Crystal	Symmetry	Functional	Remark	Result
Ba-Pd-Ga compound Ba2PdGa3	Pmm2, orthorhombic	DFT (r2SCAN)	-	E_form -0.59 eV/atom
ScFeRu2C	P4/mmm	DFT (r2SCAN)	metallic, and in good metals electrons carry most of the heat	K/G 2.08; longitudinal sound velocity vL 6.64 km s⁻¹; shear sound velocity 3.60 km s⁻¹; Debye velocity 4.01 km s⁻¹; Debye temperature (ΘD) 509 K; amorphous limit of the lattice thermal conductivity 1.4 W/(m K)
Hf-Ti-Fe compound Hf3TiFe4	P4/mmm, tetragonal	DFT (r2SCAN)	-	E_form -0.13 eV/atom
ZnAlSbTe	R3m, rhombohedral	r2SCAN+rVV10	-	first-order pressure coefficient of the electronic gap 58.3 meV/GPa; computed volumetric deformation potential of the energy gap -3.15 eV; computed volume deformation potential of the minimum direct band gap -3.15 eV; incompressibility K 53.9 GPa
inverse perovskite Ti3InN	-	DFT (r2SCAN)	-	absolute value of the nuclear quadrupole coupling constant of indium 4.69 MHz; highest In NQR frequency 0.782 MHz; N-site Vzz -1.67 ×10²¹ V/m²; N-site field-gradient asymmetry parameter 0.00; absolute value of the nuclear quadrupole coupling constant of nitrogen 0.827 MHz; highest N NQR frequency 0.620 MHz
Y3Mg3CuZnGa	P-6	DFT (r2SCAN)	-	partial DOS of Y 4d states at EF per eV and Y atom 1.25; partial DOS of Cu 3d states at EF per eV and Cu atom 0.057; partial DOS of Zn 3d states at EF per eV and Zn atom 0.012; partial DOS of Ga 4s states at EF per eV and Ga atom 0.025; partial DOS of Ga 4p states at EF per eV and Ga atom 0.38
CsHg2MnI8	P-1	r2SCAN+U+rVV10	-	total DOS at the Fermi energy calculated with SOC 0.53 per eV per atom
calcium copper nitride (CaCuN)	Cmcm, orthorhombic	r2SCAN shifted to the HSE06 gap	-	computed blueshift of the absorption onset from the bandgap 0.11 eV; lowest photon energy with direct absorption coefficient α_dir ≥ 10 μm⁻¹ 1.50 eV; ideal solar cell efficiency for a 0.5 μm thick absorber with direct absorption only 29.4 %
NaGaBr4	Pnma	r2SCAN+rVV10	-	energy separation ΔE to the next valence band 0.00 eV
Y8AgGe3Te4	R-3m, rhombohedral	r2SCAN+rVV10	-	Ge 4p orbital occupancy per atom 3.3; germanium 4p band centre (filled states only, Fermi level at zero) -1.67 eV; Te 5s orbital occupancy per atom 1.6; tellurium 5s band centre (filled states only, Fermi level at zero) -12.13 eV; Te 5p orbital occupancy per atom 4.5; tellurium 5p band centre (filled states only, Fermi level at zero) -3.79 eV
La-Pd-In compound La3Pd4In7	C2/m, monoclinic	DFT (r2SCAN)	-	DOS(EF) 0.52 per eV per atom
Ti-Cr-Co compound TiCrCo	Imma, orthorhombic	DFT (r2SCAN)	-	E_form -0.06 eV/atom
Ni2IrTe4	C2/m	DFT (r2SCAN)	-	Ni-site Vzz 2.03 ×10²¹ V/m²; Ni-site field-gradient asymmetry parameter 0.36; absolute value of the nuclear quadrupole coupling constant of nickel 7.95 MHz; highest Ni NQR frequency 4.06 MHz
NiPO4	P2_1/c, monoclinic	r2SCAN+U	-	conduction-band density-of-states effective mass 7.2 mₑ; effective density of states in the conduction band at 300 K 4.8e+20 cm⁻³; energy distance to the next-lowest conduction band with the same spin orientation 0.00 eV; valence-band hole effective mass 7.4 mₑ; m*_DOS,h 6.4 mₑ; hole effective density of states (Nv) at 300 K 4e+20 cm⁻³
L21 Fe2HfSi	-	hybrid DFT (HSE06)	-	computed E_gap 2.02 eV
magnesium indium sulfide (MgIn2S4)	I-42m, tetragonal	r2SCAN+rVV10	-	conduction-band density-of-states effective mass 0.23 mₑ; effective density of states in the conduction band at 300 K 2.8e+18 cm⁻³; energy separation to the next conduction band 1.45 eV; valence-band hole effective mass 1.1 mₑ; m*_DOS,h 3.4 mₑ; hole effective density of states (Nv) at 300 K 1.6e+20 cm⁻³
rubidium indium bromide (RbInBr6)	P1, triclinic	r2SCAN+rVV10	-	Rb-site Vzz -2.10 ×10²¹ V/m²; Rb-site field-gradient asymmetry parameter 0.55; absolute value of the nuclear quadrupole coupling constant of rubidium 6.79 MHz; highest Rb NQR frequency 3.56 MHz; In-site Vzz -2.46 ×10²¹ V/m²; In-site field-gradient asymmetry parameter 0.33
La6FeNiIn2	I4mm	DFT (r2SCAN)	-	mean imaginary part of the interband dielectric function from 800 to 2500 nm 34
Ni-Rh-Pt compound Ni2RhPt8	P-1, triclinic	DFT (r2SCAN)	-	abs(m_spin) on Ni (SOC) 1.09 μ_B; abs(m_spin) on Rh (SOC) 0.73 μ_B; abs(m_spin) on Pt (SOC) 0.26 μ_B; total spin mag. moment incl. SO coupling 4.79 μB per formula unit
YFeBN	P4/nmm	DFT (r2SCAN)	-	bulk elastic modulus 169 GPa
Ir-Pt-Zn compound IrPt3Zn4	P4/mmm, tetragonal	DFT (r2SCAN)	-	free-carrier plasma energy without interband screening 6.78 eV; minimum unscreened ħω_p over polarizations 6.71 eV; energy of the lowest-lying plasmon 16.79 eV; localised surface plasmon Q factor (−ε1/ε2) for 633 nm light 0.53; solar absorptance at zero transmittance 33 %; visible light transmittance of a 10 nm film 32 %
Ni-Ir-Zn compound Ni6IrZn5	Immm, orthorhombic	DFT (r2SCAN)	-	mean atoms-in-molecules (AIM) charge on Ni -0.12 e; mean atoms-in-molecules (AIM) charge on Ir -0.70 e; mean atoms-in-molecules (AIM) charge on Zn 0.28 e
Pd-Pt-Ag compound Pd5PtAg4	P4/mmm, tetragonal	DFT (r2SCAN)	-	mean atoms-in-molecules (AIM) charge on Pd -0.08 e; mean atoms-in-molecules (AIM) charge on Pt -0.12 e; mean atoms-in-molecules (AIM) charge on Ag 0.13 e
Lu-Ni-Ga compound Lu4NiGa12	Im-3m, cubic	DFT (r2SCAN)	-	bulk elastic modulus 90 GPa
ZrVAs	I4/mmm	DFT (r2SCAN)	-	average Bader volume of Zr 15.4 Å³; average Bader volume of V 12.5 Å³; average Bader volume of As 22.5 Å³
Rb2InHCl6	Cm, monoclinic	r2SCAN+rVV10 shifted to the HSE06 gap	-	long-wavelength index of refraction 1.69; optical dielectric constant 2.85; RI at 589 nm 1.71; long-wavelength birefringence 0.026; birefringence at 589 nm 0.028; Vd 40
sodium promethium actinium telluride (Na2PmAcTe4)	P2/m, monoclinic	r2SCAN+rVV10	-	average volume per atom 34.4 Å^3/atom
LiTl2V3F12	R-3m	r2SCAN+U	-	E_hull 23 meV atom⁻¹; density 4.84 g/cm³; formation energy E_f calculated with spin–orbit coupling (SOC) -2.909 eV/atom
gold silver germanide (Au2AgGe)	Fm-3m, cubic	DFT (r2SCAN)	-	total DOS at the Fermi energy calculated with SOC 0.17 per eV per atom
C8H12CaN2O8	P2_1/c, monoclinic	r2SCAN + SOC	-	r2SCAN band gap with spin-orbit coupling 4.68 eV
C15H18NOP	P2_1, monoclinic	r2SCAN + SOC	-	SOC-induced valence-band spin splitting 0.00 meV; SOC-induced conduction-band spin splitting 0.00 meV
Ba-Ga-Al-Sn compound Ba2Ga3Al4Sn	P-4m2, tetragonal	DFT (r2SCAN)	-	bulk elastic modulus 53 GPa